Calculated properties

crystal & symmetry & case & method & remark & result & measured \\
\hline
ordered Zr$_{1.5}$Ti$_{0.5}$N & #38 & (010) surface, 3.8 Å thick layer & DFT (PBE) & - & density of states within about 0.2 eV of the Fermi level 0.912 states/eV per atom & - \\
Hf4C3N & P4/mmm & B substituting for N, under +1.6% of biaxial strain in the (001) plane, 1 in 4 & MACE-MPA-0 (machine-learned potential) & - & substitution energy 3.42 eV & - \\
lithium metahafnate & #12 & (100) surface, 9.3 Å thick layer & rVV10 & - & electron affinity 1.85 eV & - \\
LaYTa2O8 & C2 & - & DFT (PBE) & doubtful: it includes the strain energy of another functional's geometry & formation energy -3.22 eV/atom & - \\
MnGa & P213 & - & DFT (PBEsol) & - & density of states within about 0.2 eV of the Fermi level 0.878 states/eV per atom; spin polarisation near the Fermi level -24.71 %; largest spin moment on one atom 2.036 μB & - \\
ordered Si$_{0.5}$Ge$_{0.25}$Sn$_{0.25}$ & #160 & (11$\bar{2}$0) surface, hydrogen-terminated film, 4.1 Å thick & DFT (r2SCAN) & - & electron affinity 2.84 eV & - \\
CdHgZn2Se2Te2 & Pmm2 & - & DFT (PBEsol) & - & lattice constant a 4.267 Å; lattice constant b 8.624 Å; lattice constant c 6.113 Å; density 6.324 g/cm³; mean distance to the nearest neighbour 2.566 Å; mean distance from Cd to its 4 nearest neighbours 2.713 Å & - \\
Ag3In & Cmmm & Zn substituting for Ag (site 2 of 2), under +0.5% of biaxial strain in the (110) plane, 1 in 24 & DFT (PBEsol) & - & density of states within about 0.4 eV of the Fermi level 0.293 states/eV per atom & - \\
low-cristobalite AlPO4 & C2221 & - & DFT (PBEsol) & - & formation energy -2.68 eV/atom & AlPO4 (phase not stated): formation enthalpy = -1733.8 kJ/mol (single crystal, 298 K) \\
LaMo6S8 & R-3 & neutral La-on-Mo antisite, 30-atom cell, from the pure elements & vdW-DF-C09 & doubtful: it includes the strain energy of another functional's geometry & formation energy -0.05 eV & - \\
magnesia & - & (110) surface, 7.4 Å thick layer & HSE06@PBE & - & ionization potential 5.94 eV & MgO (Fm-3m): ionisation energy = 6.7 eV (MIES) \\
ordered Al$_{0.75}$In$_{0.25}$As$_{0.25}$Sb$_{0.75}$ & #160 & (11$\bar{2}$0) surface, 13.0 Å thick layer & DFT (r2SCAN) & - & surface energy 0.97 J/m2 & - \\
Nb$_{2}$Ti$_{3}$N$_{5}$ & #71 & (001) surface, 22.8 Å thick layer & DFT (PBEsol) & - & work function 3.55 eV & - \\
ordered W$_{0.5}$Mo$_{0.5}$Si$_{2}$ & #123 & (110) surface, 9.0 Å thick layer & DFT (PBEsol) & - & density of states within about 0.2 eV of the Fermi level 0.452 states/eV per atom & - \\
gallium(III) nitride & - & Si at the Ga position, x_Si = 12.5% & DFT (PBEsol) & - & lattice constant a 3.172 Å; lattice constant c 5.196 Å; mean distance from the doped site to its 4 nearest neighbours 1.794 Å; change in volume per atom -0.290 % & - \\
Ta2O5 & Pmmn & Mo substituting for Ta, 25% Mo & DFT (PBEsol) & doubtful: the moment doesn't fit the electron count, so bands are partly filled on this k-mesh & calculated widest gap near the Fermi level 0.569 eV; calculated gap between filled and empty levels 0.000 eV & undoped Ta2O5 (phase not stated): band gap = 4.0 eV \\
InGaAlN3 & Imm2 & neutral In vacancy, 30-atom cell & DFT (PBEsol) & - & mean outward shift of the defect site's first shell of neighbours 0.086 Å; largest shift of a host atom 0.116 Å & - \\
Bi$_{5}$SbTe$_{8}$Se & - & 2D form & DFT (PBEsol) & - & energy of mixing from Bi5SbTe9 and Bi5SbSe9 as such sheets 5.295 meV/atom & - \\
Sc4SeTe2S3 & - & sheet & MACE-MPA-0 (machine-learned potential) & - & energy of mixing from Sc4SeTe5 and Sc4SeS5 as such sheets 29.34 meV/atom & - \\
Co$_{2}$Fe & #187 & - & rev-vdW-DF2 & - & magnetic moment 1.41 μB/atom & - \\
NiCo$_{3}$SiGe & #6 & - & DFT (r2SCAN) & - & mean distance from Ge to its 10 nearest neighbours 2.439 Å; mean distance from Si to its 10 nearest neighbours 2.420 Å & - \\
hexagonal molybdenum monophosphide & - & (11$\bar{2}$0) surface, 4.8 Å thick layer & DFT (PBEsol) & - & surface energy 2.58 J/m2 & - \\
PdPtSi$_{2}$ & #11 & - & DFT (PBEsol) & without LO-TO splitting & highest zone-center phonon 394 cm-1 & - \\
Bi$_{2}$MnTe$_{4}$ & #166 & 2D form, 2-layer slab & PBE+D3(BJ) & - & ionization potential 4.56 eV & - \\